Calculated properties

With binary-encounter-Bethe (BEB) theory on G0W0 levels//ωB97X-D3(BJ), we obtain for gaseous Ru(CO)4(thf) (name: tetracarbonyl(tetrahydrofuran)ruthenium) (remark: not checked against measurements) an electron-impact TICS at 50 eV of 28.1 Å², an electron-impact TICS at 70 eV of 30.6 Å², an electron-impact TICS at 100 eV of 30.6 Å², an electron-impact TICS at 200 eV of 25.3 Å², an electron-impact TICS at 500 eV of 15.4 Å² and an electron-impact TICS at 1000 eV of 9.48 Å².
Calculations on an O atom (bonded to 3 In and 1 Zn; 3.26 Å from the defect) at an O vacancy holding one H (charge +1; as H on metal; the missing O was bonded to 3 In; nearest metals In at 2.0 Å, In at 2.3 Å, In at 3.4 Å, In at 3.6 Å and In at 3.8 Å) in amorphous In-Zn oxide (In:Zn = 2:1) with r2SCAN meta-GGA (remark: such values missed their lab check; a learned potential made the glass) yield a NQCC C_Q for ¹⁷O of 2.12 MHz and a quadrupolar asymmetry parameter η_Q of 0.76.
With r2SCAN meta-GGA, we obtain for a He interstitial in Ta (P42/mnm, No. 136) (another low-energy configuration, He with 4 neighboring Ta, 1.88 Å from the closest Ta site of the perfect crystal) (remark: rough, from a coarse k-mesh) a relaxation volume ΔV_rel of 5.1 Å3.
Calculations on Hf(NMe2)4 adsorbed on GaAs(110), with one OH on each top Ga and one H on each top As (intact molecule, surface coverage 0.74 nm^-2) with rev-vdW-DF2//r2SCAN+rVV10 (remark: not checked against measurements; the surface is metastable, as it has a lower form; at best metastable, as a reacted form is lower in r2SCAN+rVV10; a bond of the surface opens) yield a ΔE_ads (negative means binding) of -1.61 eV.